Within r²SCAN, Hf4ZnInC2 (space group P-6m2) (remark: metallic, and in good metals electrons carry most of the heat) is found to have a bulk-to-shear modulus ratio of 1.72, a speed of sound (longitudinal) of 4.63 km/s, a transverse sound velocity of 2.65 km/s, an average sound speed v_avg of 2.95 km/s, a Debye temperature (Θ_D) of 341 K and a minimal lattice thermal conductivity (k_min) of 0.84 W/mK.